Calculated properties

compound, space group, case, method, density of states within about 0.4 eV of the Fermi energy [states/eV per atom]
ordered Ta0.5Nb0.5N, "P-6m2, no. 187", "Bi dopant on a Ta site (Bi_Ta), on 1 of 9 sublattice sites", r²SCAN+SOC, 0.172